DFT results

Formula & Symmetry & Method & Remark & Total magnetic moment per atom [μ_B/atom] \\
\hline
Pb₄InTe₅ & I4/mmm & r2SCAN+rVV10 & - & 0.00 \\
TiZn & P4/mmm & LDA & - & 0.00 \\
Cs₃TbS₃ & C2/m & r²SCAN & 4f moments left out & 0.00 \\
CoFe(OH)4 & C2/m & r2SCAN+rVV10 & - & 0.00 \\
Li₃EuBe₂Ge₂ & R-3m & r2SCAN+rVV10 & - & 0.90 \\
La₃Cr₂N₆ & I4/mmm & r²SCAN & - & 0.00 \\
PbOsO₃ & Fd-3m & r²SCAN & - & 0.00 \\
La₄CuFe₂O₁₂ & P-1 & r2SCAN+U & - & 0.37 \\
Fe₂OF₄·4H₂O & C2/m & r2SCAN+U+rVV10 & - & 0.00 \\
MnGeN₂ & P-4m2 & r2SCAN+rVV10 & - & 0.00 \\
K₂AgCoF₆ & Fm-3m & r²SCAN & - & 0.00 \\
NaTl₂BiF₆ & C2/c & r2SCAN+rVV10 & - & 0.00 \\
Rb₂PdBr₄ & Cmce & r2SCAN+rVV10 & - & 0.00 \\
NiRuGa₂ & Fm-3m & GGA-PBE & - & 0.00 \\
Li₃Mg₂Fe₂N₄ & C2 & r2SCAN+rVV10 & - & 0.09 \\
SbOF3 & P-1 & r2SCAN+D4 & - & 0.00 \\
NaAsS₂ & P2₁/c & r²SCAN & - & 0.00 \\
DyOsB₂ & Pnma & GGA-PBE & 4f moments left out & 0.00 \\
BaMnAsP & Imm2 & r²SCAN & - & 0.00 \\
SiB₂O₅ & P-6 & r²SCAN & - & 0.00 \\
YIrGa₂ & P6₃/mmc & r²SCAN & - & 0.00 \\
TlMgPS₄ & I222 & r2SCAN+rVV10 & - & 0.00 \\
SrMn2P2 & I4/mmm & r2SCAN+rVV10 & - & 0.00 \\
BaSiF6 & F-43m & PBE0 & - & 0.00 \\